DFT results

Li₂O₆SbTa in R3, no. 146 was studied in DFT-PBEsol, where its unit cell dimension a equals 5.141 Å, its lattice constant c equals 13.69 Å, its density equals 6.560 g/cm^3, its avg. NN distance r_NN equals 1.968 Å, its d_min(Li–first shell) equals 1.982 Å and its maximum distance from Li to its first-shell neighbors equals 2.008 Å. Within rev-vdW-DF2, Al₂B₃N₄P in Cm, no. 8 (at a pressure of 1.5 GPa) is found to have a unit cell dimension a of 22.15 Å, a b of 2.883 Å, a lattice constant c of 3.412 Å, a density of 2.647 g/cm^3, an avg. NN distance r_NN of 1.541 Å and a d_min(B–first shell) of 1.391 Å. Mn2Sn2Ge in Cmce was studied in DFT-PBE, where its unit cell dimension a equals 5.806 Å, its b equals 18.41 Å and its lattice constant c equals 6.707 Å. In2AlGaO6 in Cm was studied in DFT-PBEsol, where its unit cell dimension a equals 12.08 Å, its b equals 3.168 Å, its lattice constant c equals 5.977 Å, its density equals 6.176 g/cm^3, its avg. NN distance r_NN equals 1.927 Å and its lattice angle β of the conventional cell equals 96.84 degrees.